Computed values

r²SCAN+rVV10 with HSE06 band edges run on ordered Mg0.25Cd0.75Te in I-42m, F(Te) finished: zero-phonon energy for electron capture at a centre of charge 0 = 1.10 eV, lattice relaxation energy for electron capture by the 0 charge state = 0.91 eV, mean phonon energy Eph for capture of an electron by the 0 charge state = 9 meV, lower-bound estimate of the Huang–Rhys parameter S for electron trapping in charge state 0 = 102.1, classical activation energy for non-radiative electron capture by a centre of charge 0 = 0.01 eV
r²SCAN+rVV10 run on ZnC4N6 (zinc dicyanamide) in Pnma, (0 0 1)-oriented surface, top layer N (out of C2N), then 2 C (out of C2N) and N finished: cleavage energy per unit area = 13.4 meV Å⁻², tensile surface stress τ averaged over in-plane directions = -0.1 N/m
r²SCAN+rVV10 run on ZrS2Cl2 in C2/m finished: atomic volume = 23.4 Å³/atom
HSE06 run on Zn3O(SO4)2 in P21/m, interstitial Zn (remark: further charges may be stable) finished: transition level (0/2+) above Ev = 3.61 eV, transition level (0/2+) below Ec = 2.00 eV